First-principles data

At the LC-ωPBE-D3(BJ)/SMD//B3LYP-D4 level, the Si(NH₂)₂(NHSiH₃)₂ + H₂O₂ reaction yielding NH₃ + Si(NH₂)(OOH)(NHSiH₃)₂ in water (1 mol dm⁻³ in pure water, undissociated forms, no explicit solvent) (remark: checked against only a few measurements) shows a free-energy change ΔG from reactants to products at 25 °C of -30.2 kJ mol⁻¹.
At the r2SCAN level, an H atom (neighbours Ga at 1.62 Å (which has 3 O), Zn at 1.90 Å (3 O); nearest O at 2.78 and 2.78 Å) at an O vacancy holding one H (charge -1; as H on metal; the missing O was bonded to 2 Ga and 1 Zn; nearest metals Ga at 1.6 Å, Zn at 2.0 Å, Ga at 2.9 Å, Zn at 3.0 Å and Zn at 3.3 Å) in amorphous ternary oxide containing gallium and zinc in a mole ratio of 1 to 5 (remark: such values missed their lab check, which had only other elements; a learned potential made the glass; metals trap two of the electrons, and in HSE06 such forms are almost never as stable as charge +1) shows a ²H quadrupole coupling constant C_Q of 0.063 MHz and an electric-field-gradient (EFG) asymmetry η of 0.29.
At the HSE06 on r2SCAN geometries level, a Zn atom (bonded to 4 O and 1 H; to 4 O without the defect; 1.74 Å from the defect) at an O vacancy with two H 4.1 and 4.2 Å away (charge 0; as two H on metals; the missing O was bonded to 4 In; the metals nearest to the vacant site are In at 2.3 Å, In at 2.6 Å, In at 2.6 Å, In at 2.8 Å and Zn at 3.0 Å) in amorphous In-Zn oxide (In:Zn = 1:2) (remark: such values missed their lab check; a learned potential made the glass) shows a ⁶⁷Zn quadrupolar coupling constant C_Q of -14.0 MHz.
According to rev-vdW-DF2//r2SCAN+rVV10, the ligand transfer Cl* + HI → I* + HCl, which hands I to a top Hf atom (originally bonded to 4 O and 3 Cl) on m-HfO₂(1̄11) chlorinated to 9.2 Cl per nm² (1.31 nm² supercell) (remark: not checked against measurements; a far lower form of the product probably exists; includes the strain of a crowded layer) has a reaction energy with products still adsorbed, relative to the separated reactants of 0.93 eV.
At the r2SCAN+rVV10//rev-vdW-DF2 level, adsorbed CF₂C(O)CHC(CF)O → adsorbed CC(O)CHC(CF₂)O + adsorbed F on θ-CuAl₂(101) with Al/Cu termination (remark: the same calculation in rev-vdW-DF2 missed its lab check) shows an energy barrier for the surface reaction from the adsorbed initial state of 0.39 eV.
At the PBEsol ΔSCF on r2SCAN geometries level, the N-N pair (N_O–N_O) in α-quartz GeO₂ [P3₁21] (charge 0, atom: O with 2 Ge at 1.77 Å, 2.4 Å from the defect) (remark: such values missed their lab check) shows an O 1s XPS chemical shift relative to the defect-free host of 0.13 eV.
According to r2SCAN molecular dynamics, a primary knock-on aluminum atom in AlF₃ (α-AlF₃, 6 F neighbours, 176-atom supercell at 0 K, PKA direction [0.3 0.7 -1 0.59], 9° from the closest bond direction, impact parameter 0.3 Å with the F atom 1.8 Å ahead) (remark: not checked against measurements; from the kinematics of one head-on collision with a free atom) has a lowest H ion impact energy that can deliver the threshold recoil for any residual damage of 464 eV, a lowest He ion impact energy that can deliver the threshold recoil for any residual damage of 143 eV, a lowest B ion impact energy that can deliver the threshold recoil for any residual damage of 79.0 eV, a lowest F ion impact energy that can deliver the threshold recoil for any residual damage of 66.5 eV, a lowest Ar ion impact energy that can deliver the threshold recoil for any residual damage of 67.0 eV and a lowest As ion impact energy that can deliver the threshold recoil for any residual damage of 82.8 eV.
At the rev-vdW-DF2//r2SCAN+rVV10 level, initially bare amorphous Al2O3, after adsorbing 7.2 HCl per nm² (1.11 nm² cell) (remark: a rebuilt layer, which a real surface needn't reach; one patch of a glass that a learned potential made) shows an E_vac(modified) − E_vac(unmodified), each relative to the potential deep in the slab of 0.95 eV.
According to PBEsol, the band of the bend of OH bonded to Si (the higher in wavenumber of 2 such; one mode per cell) at the reacting site before the step O-Ru(C5H5)* + H2O → O-Ru(OH)* + CpH (earlier: RuCp2 binds at O-H and loses Cp as CpH) on α-cristobalite SiO2(101) with 4.9 single silanols per nm² (1.6 nm² cell) (remark: such values missed their lab check in r2SCAN+rVV10) has a harmonic frequency of 1052 cm-1.
At the r2SCAN level, WC [P-6m2] (WC-type structure, in uniaxial strain normal to (10-10), lateral lattice held) shows a tensile stress (true) at 18% extension of 74.1 GPa, a tensile stress (true) at 21% extension of 75.8 GPa, a tensile stress (true) at 24% extension of 74.7 GPa and a tensile stress (true) at 27% extension of 70.4 GPa.
At the binary-encounter-Bethe (BEB) theory on G0W0 levels//ωB97X-D3(BJ) level, gaseous SiHClI2 (name: chlorodiiodosilane) (remark: not checked against measurements) shows an electron-impact total ionization cross section (TICS) at 10 eV of 0.0163 Å², an electron-impact total ionization cross section (TICS) at 12 eV of 1.30 Å², an electron-impact total ionization cross section (TICS) at 15 eV of 4.33 Å², an electron-impact total ionization cross section (TICS) at 20 eV of 8.88 Å², an electron-impact total ionization cross section (TICS) at 30 eV of 14.3 Å² and an electron-impact total ionization cross section (TICS) at 50 eV of 17.5 Å².
At the r2SCAN+rVV10 level, interstitial Au in trigonal Te [P3121] shows an Au–Te nearest-neighbour bond length for charge +1 of 2.59 angstrom.